DFT results

[r2SCAN+rVV10] a 4-atom Ta cluster on bare Si(100), with buckled dimers (p(2×2)), lowest form found, unreacted with the surface (remark: this method missed its lab check; may include a change of the surface itself; an atom lies within the surface; the flat form isn't level): −E_form per atom of the adsorbed cluster, relative to isolated adatoms (positive = stable) = 0.42 eV
[RPBE] 3-atom Sn nucleus on a Ti(0001) substrate, lowest-energy structure found, unreacted with the surface (remark: the same calculation in r2SCAN+rVV10 missed its lab check; the slab's magnetism may be an artefact): −E_form per atom of the adsorbed cluster, relative to isolated adatoms (positive = stable) = 0.02 eV, energy to remove one atom from the cluster as an isolated adatom = -0.01 eV, per-atom atomisation energy of the adsorbed cluster into gas-phase atoms, leaving the clean slab = 3.81 eV
[r2SCAN+rVV10] a 5-atom Al cluster on α-cristobalite SiO2(101) with 4.9 single silanols per nm², lowest form found, unreacted with the surface (remark: this method missed its lab check; rests on an intact structure that is metastable against reacting with the surface): −E_form per atom of the adsorbed cluster, relative to isolated adatoms (positive = stable) = 1.38 eV, excess energy per atom relative to the bulk metal = 1.64 eV, per-atom atomisation energy of the adsorbed cluster into gas-phase atoms, leaving the clean slab = 2.10 eV, dissociation energy into adsorbed 3-atom and 2-atom clusters = 2.67 eV
[r2SCAN+rVV10] Cu6 cluster adsorbed on the bare theta-TaN(0001) surface with Ta termination, lowest-energy structure found, unreacted with the surface (remark: this method missed its lab check; a larger cell may hold a lower, longer shape; the program warned about an electronic state; the slab's magnetism may be an artefact): −E_form per atom of the adsorbed cluster, relative to isolated adatoms (positive = stable) = 0.21 eV, energy to remove one atom from the cluster as an isolated adatom = 0.32 eV, excess energy per atom relative to the bulk metal = -0.25 eV, per-atom atomisation energy of the adsorbed cluster into gas-phase atoms, leaving the clean slab = 4.39 eV, dissociation energy into adsorbed 4-atom and 2-atom clusters = 0.58 eV, dissociation energy into adsorbed 3-atom and 3-atom clusters = 0.57 eV
[r2SCAN+rVV10] Mn_4 on single-layer WSe2, lowest-energy structure found, unreacted with the surface (remark: this method missed its lab check): −E_form per atom of the adsorbed cluster, relative to isolated adatoms (positive = stable) = 0.90 eV, energy to remove one atom from the cluster as an isolated adatom = 1.29 eV, per-atom atomisation energy of the adsorbed cluster into gas-phase atoms, leaving the clean slab = 1.42 eV, dissociation energy into adsorbed 2-atom and 2-atom clusters = 1.84 eV
[r2SCAN+rVV10] Pt_5 on hydroxylated α-Al2O3(0001) (15.3 bridging OH nm⁻²), lowest-energy structure found, unreacted with the surface (remark: this method missed its lab check): −E_form per atom of the adsorbed cluster, relative to isolated adatoms (positive = stable) = 1.75 eV, energy to remove one atom from the cluster as an isolated adatom = 2.48 eV, excess energy per atom relative to the bulk metal = 2.37 eV, per-atom atomisation energy of the adsorbed cluster into gas-phase atoms, leaving the clean slab = 3.74 eV, dissociation energy into adsorbed 3-atom and 2-atom clusters = 2.89 eV
[PBEsol] Fe_5 on single-layer MoS2, lowest-energy structure found, unreacted with the surface (remark: the same calculation in r2SCAN+rVV10 missed its lab check; rests on an intact structure that is metastable against reacting with the surface): −E_form per atom of the adsorbed cluster, relative to isolated adatoms (positive = stable) = 0.82 eV, energy to remove one atom from the cluster as an isolated adatom = 1.11 eV, excess energy per atom relative to the bulk metal = 1.96 eV, per-atom atomisation energy of the adsorbed cluster into gas-phase atoms, leaving the clean slab = 3.70 eV, dissociation energy into adsorbed 3-atom and 2-atom clusters = 2.11 eV
[r2SCAN+rVV10] MgO(100)-supported Mo_3 cluster (bare support), lowest-energy structure found, unreacted with the surface (remark: this method missed its lab check): −E_form per atom of the adsorbed cluster, relative to isolated adatoms (positive = stable) = 1.66 eV, energy to remove one atom from the cluster as an isolated adatom = 2.11 eV, excess energy per atom relative to the bulk metal = 3.69 eV, per-atom atomisation energy of the adsorbed cluster into gas-phase atoms, leaving the clean slab = 2.30 eV
[PBEsol] 3-atom Al nucleus on a Pt(111) substrate, lowest-energy structure found, unreacted with the surface (remark: the same calculation in r2SCAN+rVV10 missed its lab check): −E_form per atom of the adsorbed cluster, relative to isolated adatoms (positive = stable) = -0.07 eV, energy to remove one atom from the cluster as an isolated adatom = -0.10 eV, excess energy per atom relative to the bulk metal = -1.31 eV, per-atom atomisation energy of the adsorbed cluster into gas-phase atoms, leaving the clean slab = 5.11 eV
[PBEsol] Ta_4 on single-layer WS2, lowest-energy structure found, unreacted with the surface (remark: the same calculation in r2SCAN+rVV10 missed its lab check; rests on an intact structure that is metastable against reacting with the surface): −E_form per atom of the adsorbed cluster, relative to isolated adatoms (positive = stable) = 3.06 eV, energy to remove one atom from the cluster as an isolated adatom = 4.23 eV, excess energy per atom relative to the bulk metal = 3.09 eV, per-atom atomisation energy of the adsorbed cluster into gas-phase atoms, leaving the clean slab = 5.84 eV
[HSE06+D3(BJ)//r2SCAN+rVV10] AlN(10-10)-supported Rh_6 cluster (bare support), lowest-energy structure found, unreacted with the surface (remark: the same calculation in r2SCAN+rVV10 missed its lab check; a larger cell may hold a lower, longer shape; the flat form isn't level): −E_form per atom of the adsorbed cluster, relative to isolated adatoms (positive = stable) = 0.65 eV, per-atom atomisation energy of the adsorbed cluster into gas-phase atoms, leaving the clean slab = 3.84 eV, dissociation energy into adsorbed 4-atom and 2-atom clusters = 1.22 eV
[RPBE] Co_2 on TiN(111):O, with O in all sites of the next N layer, lowest-energy structure found, unreacted with the surface (remark: the same calculation in r2SCAN+rVV10 missed its lab check; its magnetic state differs between methods; an idealized termination): −E_form per atom of the adsorbed cluster, relative to isolated adatoms (positive = stable) = -0.17 eV, energy to remove one atom from the cluster as an isolated adatom = -0.35 eV, excess energy per atom relative to the bulk metal = 2.45 eV, per-atom atomisation energy of the adsorbed cluster into gas-phase atoms, leaving the clean slab = 1.90 eV
[RPBE] a 2-atom Rh cluster on Ru(0001), with a quarter layer of O in hcp hollows (2×2), lowest form found, unreacted with the surface (remark: the same calculation in r2SCAN+rVV10 missed its lab check): −E_form per atom of the adsorbed cluster, relative to isolated adatoms (positive = stable) = 0.28 eV, energy to remove one atom from the cluster as an isolated adatom = 0.55 eV, excess energy per atom relative to the bulk metal = 1.23 eV, per-atom atomisation energy of the adsorbed cluster into gas-phase atoms, leaving the clean slab = 3.76 eV
[r2SCAN+rVV10] a 6-atom Cu cluster on Al(111), lowest form found, unreacted with the surface (remark: this method missed its lab check): −E_form per atom of the adsorbed cluster, relative to isolated adatoms (positive = stable) = 0.58 eV, energy to remove one atom from the cluster as an isolated adatom = 0.78 eV, excess energy per atom relative to the bulk metal = 0.48 eV, per-atom atomisation energy of the adsorbed cluster into gas-phase atoms, leaving the clean slab = 3.66 eV, dissociation energy into adsorbed 4-atom and 2-atom clusters = 1.05 eV, dissociation energy into adsorbed 3-atom and 3-atom clusters = 0.91 eV
[PBEsol] 5-atom Ru cluster on single-layer hexagonal BN, lowest-energy structure found, unreacted with the surface (remark: the same calculation in r2SCAN+rVV10 missed its lab check): −E_form per atom of the adsorbed cluster, relative to isolated adatoms (positive = stable) = 2.82 eV, energy to remove one atom from the cluster as an isolated adatom = 4.75 eV, excess energy per atom relative to the bulk metal = 3.33 eV, per-atom atomisation energy of the adsorbed cluster into gas-phase atoms, leaving the clean slab = 4.44 eV, dissociation energy into adsorbed 3-atom and 2-atom clusters = 6.12 eV
[r2SCAN+rVV10] Ti_5 cluster on graphene, lowest-energy structure found, unreacted with the surface (remark: this method missed its lab check): −E_form per atom of the adsorbed cluster, relative to isolated adatoms (positive = stable) = 1.44 eV, energy to remove one atom from the cluster as an isolated adatom = 2.03 eV, excess energy per atom relative to the bulk metal = 1.97 eV, per-atom atomisation energy of the adsorbed cluster into gas-phase atoms, leaving the clean slab = 2.91 eV, dissociation energy into adsorbed 3-atom and 2-atom clusters = 2.33 eV